Zn substituting for Al (site 3 of 4) in Ru5Rh2Al7 (P2/m) (1 in 14) was studied in HISS, where its electronic density of states near the Fermi level (within about 0.4 eV) equals 0.348 states/eV per atom.
Within hybrid DFT (HSE06), a neutral O vacancy defect (VO) (next to 6 Ba) in tetragonal Ba4RhO6 (I4/mmm, No. 139) (33-atom host supercell) (remark: doubtful: the run may have ended in a false, metastable or unconverged electronic or spin state) is found to have an electronic density of states near the Fermi level (within about 0.4 eV) of 0.225 states/eV per atom.
Within vdW-DF-cx, La5Ir2Sn (Fmmm) is found to have an electronic density of states near the Fermi level (within about 0.4 eV) of 0.963 states/eV per atom.
Within DFT (PBEsol), a neutral Bi vacancy defect (VBi) in tetragonal Ba4BiSe2 (I4_1/amd, No. 141) (28-atom host supercell) (remark: doubtful: the average over energy may be far from the value at the Fermi level itself, and can even change the other way) is found to have an electronic density of states near the Fermi level (within about 0.4 eV) of 0.806 states/eV per atom.